Simulation summary

With DFT-HSE06, we obtain for Ag₂AuIn₄ [C2/m, No. 12] a computed band gap of 0.00 eV.

Calculations on C₆Cl₈O₄ [P1̄, No. 2] with r2SCAN+D3(BJ) yield a computed Eg^dir of 2.752 eV.

Calculations on Sr₂MgH₆ [P3̄m1, No. 164] (uniaxial strain ε = +1% along [112̄0]) with DFT-r2SCAN (remark: doubtful) yield a hole effective mass (harmonic mean over directions) of 0.550 m_e.

Calculations on LaRhAuGa₂ [P4/nmm, No. 129] with DFT-HSE06 yield a near-Fermi-level density of states (DOS, window half-width ≈ 0.2 eV) of 0.558 states/eV per atom.

With DFT-HSE06, we obtain for RbCuMnTe₂ [I4̄m2, No. 119] (uniaxial strain ε = -1.2% along [001]) a computed band gap of 1.78 eV.

Calculations on MgB2O4 [I4/m] with r2SCAN+D3(BJ) yield a mean atomic volume of 9.1 Å³/atom.

Calculations on SnGe₃ [P4̄m2, No. 115] with HSEsol yield a computed band gap of 0.00 eV.

Calculations on GdSbSO2 [Cm] with DFT-PBEsol yield a ρ_calc of 5.837 g/cm3, an average nearest-neighbor distance ⟨dNN⟩ of 2.214 Å, an a of 8.569 Å, a cell length b of 10.64 Å, a c of 4.299 Å and a lattice angle β of the conventional cell of 95.39 °.

Calculations on Ti₃Co₂RuSi₃ [Amm2, No. 38] with DFT-r2SCAN yield a mean atomic volume of 13.2 Å³/atom.

Calculations on Zr₃Pt₂NiGe₃ [P3m1, No. 156] with DFT-HSE06 yield an E_f of -1.09 eV atom⁻¹.

Calculations on Tl2RuCl2Br4 [C2/m] (-1.5% biaxial strain in the (010) plane) with DFT-HSE06 yield a maximum spin magnetic moment on a single atom of 1.617 μ_B.

Calculations on ZrVCu₂Ge₄ [P4mm, No. 99] with DFT-HSE06 yield an E_f of -0.33 eV atom⁻¹.

With DFT-r2SCAN, we obtain for Cs3MoO3H3 [R3] (on the lattice of Cs3MoO3F3) a computed band gap of 3.19 eV.

With DFT (LDA), we obtain for Bi₂S₂Te [Immm, No. 71] a computed Eg^dir of 0.672 eV.

Calculations on KAuCdS₂ [P2/c, No. 13] (uniaxial strain ε = +0.5% along [100]) with PET-OMat-S+D3(BJ) (machine-learned potential) yield a ΔE vs. the undeformed cell of 0.046 meV/atom and a uniaxial tensile stress (negative in compression) of 0.116 GPa.

With optB86b-vdW+SOC, we obtain for Ba₂PtNiSb₂ [P6̄m2, No. 187] a near-Fermi-level density of states (DOS, window half-width ≈ 0.2 eV) of 0.933 states/eV per atom, a maximum spin magnetic moment on a single atom of 0.149 μ_B and a maximum magnitude of the site-projected orbital moment of 0.023 μ_B.

Calculations on SrTaO₃ [I4/mcm, No. 140] with SevenNet-l3i5 (machine-learned potential) yield an E_f of -2.87 eV atom⁻¹.

With HSE06+D3, we obtain for C₄Br₂F₆Te [C2/c, No. 15] (under 4.5 GPa) an a of 8.947 Å, a cell length b of 9.976 Å, a c of 8.917 Å, a ρ_calc of 3.866 g/cm3, an average nearest-neighbor distance ⟨dNN⟩ of 1.578 Å and a shortest center-to-vertex distance in the F coordination polyhedron of 1.305 Å.

With DFT-r2SCAN, we obtain for Fe₇Pd [I4/mmm, No. 139] a magnetization M of 2.48 μB/atom.

Calculations on MgHfF₆ [P3̄1c, No. 163] with MN12-SX yield an E_onset (α = 10 μm⁻¹) of 10.57 eV, a R(589 nm) of 2.902 %, a 589 nm refractive index of 1.411, a k (589 nm) of 0.000, a 193 nm refractive index of 1.479 and a k (193 nm) of 0.000.

With AM05, we obtain for HgTe [P6₃/mmc, No. 194] (under 4 GPa) (remark: doubtful) a near-Fermi-level density of states (DOS, window half-width ≈ 0.2 eV) of 0.396 states/eV per atom.

With MACE-MPA-0 (machine-learned potential), we obtain for In₄GaN₅ [I4/m, No. 87] (uniaxial strain ε = +0.8% along [100]) a mean atomic volume of 12.4 Å³/atom.

With rev-vdW-DF2, we obtain for CI₄ [I4̄2m, No. 121] (uniaxial strain ε = -0.8% along [110]) a ΔE vs. the undeformed cell of 0.126 meV/atom and a uniaxial tensile stress (negative in compression) of -0.113 GPa.

With DFT-PBEsol, we obtain for PuAl₂ [P6/mmm, No. 191] (remark: not the ground state) a bulk elastic modulus of 68 GPa.